Calculated properties

A neutral silver vacancy defect in Ag3Mg4 (R-3) (28-atom cell, Ag-rich) was studied in PBEsol, where its defect formation enthalpy ΔHf equals 0.8 eV.